Calculated properties

- Mo(110) with adsorbed CH<sub>3</sub>F: rev-vdW-DF2 shortest interfacial F–Mo bond, adsorbate F to surface Mo 2.42 Å, longest C-H bond length in the adsorbate 1.10 Å, C–F bond distance in the adsorbate 1.43 Å
- silicon, interstitial chlorine atom paired with sulfur on a lattice site, charge +1, Cs symmetry, atom: the defect's Cl, with 1 Si as neighbours: r2SCAN Einstein frequency along the stiffest axis (all other atoms fixed) 450 cm^-1, second-highest vibrational wavenumber from the single-atom partial Hessian (all other atoms frozen) 68 cm^-1, single-atom vibrational frequency in the softest direction with all other atoms frozen 67 cm^-1
- aqueous cleavage of the Si-H bond of Si-H on the dimer of a nine-atom cage cut from Si(100) and capped with H (a cluster model of silicon) by OH⁻, 3 additional explicit H₂O, etchant at 1 mol L⁻¹, associative reaction path: ωB97M-V/SMD//B3LYP-D4 (remark: this method missed its lab check) effective activation Gibbs energy at 25 °C (maximum rise above the lowest preceding minimum, reactants included) 72.0 kJ/mol, log10 of the reaction rate per bond in 1/s from the Eyring equation at 25 °C with 1 M etchant 0.2, log_10 of the per-bond second-order Eyring rate constant (M⁻¹ s⁻¹) at 25 °C in the dilute limit 0.2
- wurtzite ZnO(0001), hydroxylated at 5.6 bridging OH per nm², with Cl substituted for 5.5 OH per nm², removal of one surface atom as ZnCl2(g), periodic surface cell, 1.08 nm² in area: rev-vdW-DF2//r²SCAN+rVV10 (remark: not checked against measurements; an upper bound; the polar slab has an unscreened field) E<sub>rem</sub>, lowest value among the sites found, any ligands sourced from the surface 3.32 eV
- a free-standing (0001) film of 2 cation layers cut from wurtzite (P63mc) AlN, 2×2 cell, with 3 × (OH⁻ added on the positive face and H⁺ added on the negative face) per 33 Å² cell, faces named by its polarization as cut: r²SCAN+rVV10 (remark: not checked against measurements; the film left that phase as it relaxed, and what it became depends on the search; the phase may yet survive in DFT; sensitive to the arrangement of H) ΔE<sub>vac</sub> (P+ surface minus P− surface) 0.60 eV
- step NH<sub>2</sub>* + O* → NH* + OH* on NiSi<sub>2</sub>(111) with Si termination: harmonic transition-state theory on r²SCAN+rVV10//rev-vdW-DF2 (remark: the same calculation in rev-vdW-DF2 missed its lab check on barriers) log10 of the site-normalized forward rate constant in s⁻¹ at unit coverages, 200 °C 9.5, log10 of the site-normalized forward rate constant in s⁻¹ at unit coverages, 300 °C 9.7, log10 of the site-normalized forward rate constant in s⁻¹ at unit coverages, 400 °C 9.9, log10 of the backward rate constant in site⁻¹ s⁻¹ at 300 °C and unit coverages 12.4
- H<sub>2</sub>S adsorbed on the clean Pd(111) surface, molecular adsorption, coverage 0.95 nm⁻²: r²SCAN+rVV10 (remark: this method missed its lab check) E<sub>slab</sub>+ads − E<sub>slab</sub> − E<sub>ads</sub>,free -1.09 eV
- In-Zn-O in the amorphous phase (In:Zn at. ratio 1:1), In atom (bonded to 6 O; 3.06 Å from the defect) at interstitial H (charge -1; as H on metal; nearest metals Zn at 1.7 Å, In at 1.8 Å, In at 3.1 Å, Zn at 3.1 Å and In at 3.3 Å): LAK on r²SCAN geometries (remark: such values missed their lab check, which had only other elements; a learned potential made the glass; usually not the lowest form at this charge; includes a lasting rearrangement of the glass) C_Q(¹¹⁵In) 188 MHz
- disilicon dinitride oxide (Cmc2<sub>1</sub>, no. 36), oxygen vacancy paired with substitutional fluorine on the oxygen site, charge +1, atom: N with 3 Si at 1.68 to 1.75 Å, 2.7 Å from the defect: r2SCAN net Bader charge on N in the ground state -2.30 e, change in N Bader charge relative to the perfect crystal 0.01 e
- gas-phase oxidative addition Ir(MeCp) + NH3 → IrH(MeCp)(NH2): ωB97X-D3(BJ) change in entropy from reactants to products at 298 K and 1 bar -170.5 J/(mol K), reaction zero-point energy change ΔE<sub>ZPE</sub> 7.9 kJ/mol
- step H<sub>2</sub>O* + Cl* → HCl* + OH* on RuAl(100) with Al termination: harmonic transition-state theory on optB88-vdW//rev-vdW-DF2 (remark: the same calculation in rev-vdW-DF2 missed its lab check on barriers; a lower minimum lies just before the saddle) log10 of the site-normalized forward rate constant in s⁻¹ at unit coverages, 200 °C 4.5, log10 of the site-normalized forward rate constant in s⁻¹ at unit coverages, 300 °C 6.0, log10 of the site-normalized forward rate constant in s⁻¹ at unit coverages, 400 °C 7.1
- the gas-phase reaction LaI3 → LaI2 + I: a collision-limit estimate on ωB97M(2)//PBE0-D3(BJ) (remark: not checked against measurements) upper limit of log10 k∞ (k∞ in s⁻¹) at 200 °C -25.3, upper limit of log10 k∞ (k∞ in s⁻¹) at 300 °C -17.9, upper limit of log10 k∞ (k∞ in s⁻¹) at 400 °C -12.8
- gaseous MgBr(NH2), name: amidobromomagnesium: binary-encounter-Bethe (BEB) theory on Hartree-Fock orbitals with an ωB97M-V threshold (remark: not checked against measurements) total electron-impact ionization cross section at 10 eV 0.115 Å², total electron-impact ionization cross section at 12 eV 0.727 Å², total electron-impact ionization cross section at 15 eV 2.38 Å², total electron-impact ionization cross section at 20 eV 4.81 Å², total electron-impact ionization cross section at 30 eV 7.57 Å², total electron-impact ionization cross section at 50 eV 9.42 Å²
- Cl atom transfer from adsorbed SiCl<sub>3</sub>F to the Si-terminated Mo<sub>5</sub>Si<sub>3</sub>(110) surface, leaving SiCl<sub>2</sub>F*: harmonic transition-state theory on RPBE//rev-vdW-DF2 log10 of the backward rate constant in site⁻¹ s⁻¹ at 300 °C and unit coverages -1.7, log10 of the probability of reaction per surface impingement from the gas at 300 °C -13.4
- single N-for-O substitution in an amorphous oxide with cation composition In:Ga:Zn = 5:1:6, q = 0, N bound to Zn (1.93 Å), In (2.07 Å) and In (2.12 Å): r2SCAN (remark: a learned potential made the glass) net charge on that N (Bader partitioning) -1.10 e
- gas-phase reaction CHCCHCCHCHO → CHCCCCHCHO + H: PBE0-D3(BJ) (remark: not checked against measurements) molar enthalpy of reaction at 298 K 317.1 kJ/mol, reaction entropy change, ΔS<sub>r</sub>, at 298 K and 1 bar 112 J/(mol K)
- gas-phase reaction MoF5 → MoF4 + F: ωB97M-V//PBE0-D3(BJ) DH_298 (bond dissociation enthalpy) 386.5 kJ/mol, Gibbs free energy change of the reaction at 298 K and 1 bar 345 kJ/mol, Gibbs free energy change of the reaction at 500 K and 1 bar 317 kJ/mol, Gibbs free energy change of the reaction at 700 K and 1 bar 290 kJ/mol
- β-Si3N4 (P63/m), vacancy of N next to interstitial H, charge -1, spin 1/2, on the N site with 3 Si at a mean 1.74 Å, about C1 symmetry, nucleus: H with 2 Si at 1.58 to 1.71 Å, part of the defect, 1.58 Å from the atom with the most spin: DD-PBE0 on HSE06 geometries (remark: this charge is never the stable one) ¹H Fermi contact coupling 21.3 MHz, T(¹H) (A∥ = A<sub>iso</sub> + 2T) -7.05 MHz, site spin magnetisation (Voronoi-cell integration) 0.085 electrons
- gallium arsenide (P6<sub>3</sub>mc, no. 186), extrinsic stacking fault (ESF) on (0001), with a periodicity of 56 Å: TASK on r²SCAN geometries (remark: not checked against measurements; a shift away from the gap comes only from the repetition) computed decrease in band gap 0.002 eV, VBM shift relative to the perfect crystal -0.010 eV, conduction band offset relative to the perfect crystal (positive upward) -0.012 eV
- monoclinic hafnium oxide, interstitial iron atom, charge +3, spin 3/2, about Ci symmetry, nucleus: Hf with 7 O at 2.02 to 2.24 Å and 1 Fe at 2.59 Å, 2.59 Å from the atom with the most spin, mean of 2 alike: PBEsol on HSE06 geometries (remark: hardly checked against measurements for such a metal; the isotropic part lacks core polarization) ¹⁷⁷Hf Fermi contact hyperfine interaction -1.94 MHz, ¹⁷⁷Hf anisotropic hyperfine parameter b (A∥ = a + 2b) -0.27 MHz
- CH<sub>3</sub>CNCH<sub>3</sub>* dissociation to CH<sub>3</sub>NCCH<sub>2</sub>* + H* at the (111) surface of copper: harmonic transition-state theory on r²SCAN+rVV10//rev-vdW-DF2 (remark: the same calculation in rev-vdW-DF2 missed its lab check on barriers) log10 of the forward rate coefficient in s⁻¹ at 200 °C -1.5, log10 of the forward rate coefficient in s⁻¹ at 300 °C 0.8, log10 of the forward rate coefficient in s⁻¹ at 400 °C 2.5, log10 of the backward rate constant in site⁻¹ s⁻¹ at 300 °C and unit coverages 6.4
- O vacancy near the interface of HfO<sub>2</sub>/SiO<sub>2</sub> on the (110) surface of Si, 1.0 Å into the amorphous SiO2 from interface 2, the first interface of SiO2 with HfO2, at a site bonded to 2 Hf + 1 Si: HISS (remark: one site in one model; a metastable level in HSE06; includes a wider rearrangement of the stack; the same calculation in HSE06 missed its lab check) +2/+1 trap level above the silicon valence band edge 0.41 eV
- Cu_i in amorphous GeSe<sub>2</sub>, total charge +1, sample mean over the set of cells: HSE06 on r²SCAN geometries (remark: not checked against measurements; a learned potential made the glass; the guest binds to a flaw of the glass in some cells) migration energy barrier to a distance of 10 Å, referenced to the lowest site 0.85 eV
- amorphous In2O3, O atom (bonded to 3 In at 2.06 to 2.13 Å), defect-free, quenched sample 4: LAK on r²SCAN geometries (remark: such values missed their lab check; a learned potential made the glass) ¹⁷O quadrupolar coupling constant C_Q 4.84 MHz